First-principles data

Calculations on Ge incorporated on the Al sublattice (Ge<sub>Al</sub>) in ScAl<sub>2</sub>Si in P4/mmm, no. 123 (1 in 16) with r2SCAN yield an electronic DOS in a window of about ±0.4 eV centered on the Fermi energy of 0.369 states/eV per atom.
With HSE06, we obtain for Pd<sub>2</sub>PtB<sub>2</sub> in C2, no. 5 an electronic DOS in a window of about ±0.4 eV centered on the Fermi energy of 0.113 states/eV per atom and a ΔE<sub>mix</sub> vs. R-3c Pt<sub>3</sub>B<sub>2</sub> and R-3c Pd<sub>3</sub>B<sub>2</sub> of -20.37 meV/atom.
Calculations on In<sub>3</sub>Al<sub>6</sub>BC<sub>2</sub> in C2/m, no. 12 with vdW-DF2 yield an electronic DOS in a window of about ±0.4 eV centered on the Fermi energy of 0.268 states/eV per atom.
With r2SCAN, we obtain for neutral Co on the Al site (Co<sub>Al</sub>) in Ta<sub>4</sub>CoAl in P4/mcc, no. 124 (24-atom cell) an electronic DOS in a window of about ±0.4 eV centered on the Fermi energy of 0.859 states/eV per atom.
Calculations on Mg2Ge in P31m with HSE06 yield an electronic DOS in a window of about ±0.4 eV centered on the Fermi energy of 0.171 states/eV per atom.
With HSE06, we obtain for a neutral native Pt interstitial (Pt<sub>i</sub>) in BaPt<sub>4</sub>Pd<sub>8</sub> in C2/m, no. 12 (26-atom cell) an electronic DOS in a window of about ±0.4 eV centered on the Fermi energy of 0.728 states/eV per atom.
Calculations on In substituting for Al in Y2Co3AlGe4 in P-4m2 (1 in 4) with PBEsol yield an electronic DOS in a window of about ±0.4 eV centered on the Fermi energy of 0.671 states/eV per atom, a spin polarization P close to the Fermi level of -6.59 % and a maximum local spin moment of 0.260 μB.
Calculations on Ga incorporated on the Cu sublattice (Ga<sub>Cu</sub>) (site 1 of 2) in gamma′-Cu<sub>3</sub>Al (1 in 24) with HSE06 yield an electronic DOS in a window of about ±0.4 eV centered on the Fermi energy of 0.248 states/eV per atom.
Calculations on Fe incorporated on the Nb sublattice (Fe<sub>Nb</sub>) in Nb<sub>3</sub>S<sub>4</sub> in P6<sub>3</sub>/m, no. 176 (8.33% Fe) with PBEsol yield an electronic DOS in a window of about ±0.4 eV centered on the Fermi energy of 0.405 states/eV per atom, a spin polarization P close to the Fermi level of 0.30 %, a M<sub>tot</sub> per cell of 2.085 μB and a maximum local spin moment of 2.272 μB.
Calculations on In incorporated on the Ag sublattice (In<sub>Ag</sub>) (6-fold site) in Zr<sub>3</sub>Ag<sub>3</sub>S<sub>8</sub> in R-3m, no. 166 (1 in 6) with LDA yield an electronic DOS in a window of about ±0.4 eV centered on the Fermi energy of 0.116 states/eV per atom.
With HSE06, we obtain for a neutral Zn vacancy in TiCoNiZn in F-43m (32-atom cell) an electronic DOS in a window of about ±0.4 eV centered on the Fermi energy of 0.542 states/eV per atom.
With HSE06, we obtain for Ti<sub>8</sub>Al<sub>2</sub>C<sub>3</sub>N<sub>3</sub> in P-3m1, no. 164 an electronic DOS in a window of about ±0.4 eV centered on the Fermi energy of 0.246 states/eV per atom, a Voigt–Reuss–Hill shear modulus of 157.5 GPa, an E<sub>VRH</sub> of 375.2 GPa, a C<sub>11</sub> of 424.8 GPa, a C<sub>12</sub> of 85.33 GPa and a C<sub>13</sub> of 110.1 GPa.
Calculations on A15 Ti<sub>3</sub>Pd with EV93 yield an electronic DOS in a window of about ±0.4 eV centered on the Fermi energy of 1.330 states/eV per atom.
With optB88-vdW, we obtain for Hf<sub>3</sub>Ti<sub>2</sub>C<sub>2</sub>N<sub>3</sub> in Imm2, no. 44 an electronic DOS in a window of about ±0.4 eV centered on the Fermi energy of 0.310 states/eV per atom.
With optB88-vdW, we obtain for a neutral Nb-on-Mo antisite (next to 6 As, 3 Mo and 2 Nb) in NbMo3As6 in Cm (30-atom cell) an electronic DOS in a window of about ±0.4 eV centered on the Fermi energy of 0.434 states/eV per atom.
Calculations on Cd incorporated on the Cu sublattice (Cd<sub>Cu</sub>) (next to 1 Co, 1 Cu and 6 Sn) in CoAu<sub>2</sub>Cu<sub>3</sub>Sn<sub>6</sub> in P3m1, no. 156 (1 in 9) with PBEsol yield an electronic DOS in a window of about ±0.4 eV centered on the Fermi energy of 0.440 states/eV per atom.
With r2SCAN, we obtain for Pd incorporated on the Ni sublattice (Pd<sub>Ni</sub>) (site 9 of 9) in Mn<sub>2</sub>Fe<sub>2</sub>Co<sub>3</sub>Ni<sub>9</sub> in Pmm2, no. 25 (11.1% Pd) an electronic DOS in a window of about ±0.4 eV centered on the Fermi energy of 0.540 states/eV per atom, a spin polarization P close to the Fermi level of -45.26 %, a M<sub>tot</sub> per cell of 24.18 μB and a maximum local spin moment of 3.659 μB.
Calculations on neutral Al on the Zr site (Al<sub>Zr</sub>) in Zr<sub>2</sub>VAl<sub>3</sub> in R-3m, no. 166 (24-atom cell) with LDA yield an electronic DOS in a window of about ±0.4 eV centered on the Fermi energy of 0.824 states/eV per atom.
Calculations on NbCrPt<sub>6</sub> in P4/mmm, no. 123 with HSE06 yield an electronic DOS in a window of about ±0.4 eV centered on the Fermi energy of 0.386 states/eV per atom, a spin polarization P close to the Fermi level of 15.78 % and a maximum local spin moment of 3.581 μB.
With HSE06, we obtain for neutral Ta on the W site (Ta<sub>W</sub>) (site 2 of 2) in TaW<sub>4</sub>N<sub>5</sub> in P-6m2, no. 187 (40-atom cell) an electronic DOS in a window of about ±0.4 eV centered on the Fermi energy of 0.356 states/eV per atom.
With r2SCAN, we obtain for Sb incorporated on the P sublattice (Sb<sub>P</sub>) (next to 3 Mo and 3 W) in TaW<sub>2</sub>MoP<sub>4</sub> in P3m1, no. 156 (1 in 16) an electronic DOS in a window of about ±0.4 eV centered on the Fermi energy of 0.406 states/eV per atom.
Calculations on a neutral Ni vacancy in Y2IrNi in Fm-3m (32-atom cell) with r2SCAN yield an electronic DOS in a window of about ±0.4 eV centered on the Fermi energy of 0.513 states/eV per atom.
With HSE06, we obtain for a neutral Te-site vacancy (V<sub>Te</sub>) in InGa<sub>2</sub>Te<sub>4</sub> in I-4, no. 82 (35-atom cell) an electronic DOS in a window of about ±0.4 eV centered on the Fermi energy of 0.203 states/eV per atom.
Calculations on SrNiGa3 in I4mm with HSE06 yield an electronic DOS in a window of about ±0.4 eV centered on the Fermi energy of 0.386 states/eV per atom.
With r²SCAN+rVV10, we obtain for VCo<sub>2</sub>NiSi<sub>5</sub> in P3m1, no. 156 an electronic DOS in a window of about ±0.4 eV centered on the Fermi energy of 0.262 states/eV per atom.
Calculations on Mo incorporated on the Ir sublattice (Mo<sub>Ir</sub>) in A15 Cr<sub>3</sub>Ir (1 in 8) with rev-vdW-DF2 yield an electronic DOS in a window of about ±0.4 eV centered on the Fermi energy of 1.342 states/eV per atom.
Calculations on a neutral native Sn interstitial (Sn<sub>i</sub>) in Ba<sub>2</sub>ScSnO<sub>6</sub> in Fm-3m, no. 225 (30-atom cell) with HSE06 yield an electronic DOS in a window of about ±0.4 eV centered on the Fermi energy of 0.051 states/eV per atom.
Calculations on Ti<sub>6</sub>SnGePt in P-6, no. 174 with LDA yield an electronic DOS in a window of about ±0.4 eV centered on the Fermi energy of 1.080 states/eV per atom.
With HSE06, we obtain for Ge substituting for C (site 1 of 2) in Ta5Nb5C2N3 in P3m1 (16.7% Ge) an electronic DOS in a window of about ±0.4 eV centered on the Fermi energy of 0.321 states/eV per atom.
With PBEsol, we obtain for a neutral Sc vacancy in ScNi2Au in P4/mmm (32-atom cell) an electronic DOS in a window of about ±0.4 eV centered on the Fermi energy of 0.717 states/eV per atom.
Calculations on Ti incorporated on the Zr sublattice (Ti<sub>Zr</sub>) in Zr<sub>2</sub>PtSi<sub>2</sub> in C2/m, no. 12 (1 in 14) with r2SCAN yield an electronic DOS in a window of about ±0.4 eV centered on the Fermi energy of 0.519 states/eV per atom.
Calculations on La<sub>4</sub>Pt<sub>3</sub>Au in Pm-3m, no. 221 with HSE06 yield an electronic DOS in a window of about ±0.4 eV centered on the Fermi energy of 0.393 states/eV per atom.